Simulation summary

Q: What does LDA give for trigonal CGeSi$_2$ (11$\bar{2}$0) [P3m1, No. 156] (6.8 Å thick film) (remark: doubtful: it includes the strain energy of another functional's geometry)?
A: The surface energy σ is 0.6 J/m2.

Task: estimate the SevenNet-l3i5 (machine-learned potential) result for orthorhombic HfO$_4$Zr (100) [Pmmn, No. 59] (7.2 Å thick film).
Answer: surface energy σ 0.9 J/m2

Task: estimate the PBEsol result for monoclinic GeMn$_2$Si (100) [P2$_1$, No. 4] (13.7 Å thick film).
Answer: surface energy σ 1.9 J/m2

Task: estimate the PBE result for the (100) surface of Pt2Mo-type VNi2 [Immm] (5.1 Å film).
Answer: surface energy σ 2.6 J/m2

Task: estimate the PBEsol result for MnP-type GePd (010) (7.2 Å thick film) (remark: doubtful: it includes the strain energy of another functional's geometry).
Answer: surface energy σ 1.3 J/m2

Q: What does PBE give for orthorhombic CHf$_2$Si (100) [Pmn2$_1$, No. 31] (9.6 Å thick film) (remark: doubtful: it includes the strain energy of another functional's geometry)?
A: The surface energy σ is 1.9 J/m2.

Task: estimate the PBEsol result for the (10-10) surface of anti-CdI2-type Ti2O [P-3m1] (15.5 Å film) (remark: doubtful: it includes the strain energy of another functional's geometry).
Answer: surface energy σ 2.8 J/m2

Q: What does LDA give for trigonal CdHgSSe (11$\bar{2}$0) [P3m1, No. 156] (8.4 Å thick film)?
A: The surface energy σ is 0.3 J/m2.

Task: estimate the PBE result for rhombohedral CaMgO$_2$ (10$\bar{1}$0) [R$\bar{3}$m, No. 166] (3.7 Å thick film) (remark: doubtful: it includes the strain energy of another functional's geometry).
Answer: surface energy σ 1.5 J/m2

Task: estimate the PBE result for monoclinic Al$_2$Ge$_2$O$_7$ (001) [C2/c, No. 15] (4.6 Å thick film) (remark: doubtful: it includes the strain energy of another functional's geometry).
Answer: surface energy σ 1.3 J/m2

Task: estimate the PBEsol result for monoclinic GeSb$_2$SnTe$_5$ (010) [Cm, No. 8] (9.1 Å thick film).
Answer: surface energy σ 0.3 J/m2

Task: estimate the r2SCAN result for gamma-KNO$_3$ (11$\bar{2}$0) (8.3 Å thick film).
Answer: surface energy σ 0.2 J/m2

Task: estimate the PBE result for rhombohedral C$_2$TaY (11$\bar{2}$0) [R$\bar{3}$m, No. 166] (8.1 Å thick film) (remark: doubtful: it includes the strain energy of another functional's geometry).
Answer: surface energy σ 2.5 J/m2

Q: What does PBE+D3 give for orthorhombic As$_2$GaLiNa$_2$ (110) [Cmce, No. 64] (13.9 Å thick film) (remark: doubtful: it includes the strain energy of another functional's geometry)?
A: The surface energy σ is 0.8 J/m2.

Task: estimate the PBE result for the (100) surface of ZnAuGe2 [Pmn21] (8.0 Å film).
Answer: surface energy σ 0.3 J/m2

Q: What does MACE-MPA-0 (machine-learned potential) give for tetragonal AlNaSi (100) [P4/nmm, No. 129] (10.2 Å thick film)?
A: The surface energy σ is 0.7 J/m2.